First-principles data

a free-standing ($\bar{1}$01) slab of monoclinic (P21/c) HfO$_2$ with 8 cation layers (1 O replaced by 2 F apiece on each surface per 35 Å² cell) was studied in r2SCAN+rVV10 (remark: the same calculation in HSE06 missed its lab check; the k-mesh can miss a band edge), where its ionisation energy (from the bulk band edge, mean of both faces) equals 8.72 eV.
a free-standing (101) film of 5 cation layers cut from tetragonal (P42/nmc) ZrO2 (indexed on a 3.6 × 3.6 × 5.2 Å cell, with 1 × (3 O replaced by 2 N) on each face per 45 Å² cell) was studied in r2SCAN+rVV10 (remark: the same calculation in HSE06 missed its lab check; it may have no barrier to the lower form; only metastable; the k-mesh can miss a band edge), where its ionisation energy (from the bulk band edge, face with the higher vacuum level) equals 7.28 eV and its ionisation energy (from the bulk band edge, face with the lower vacuum level) equals 6.93 eV.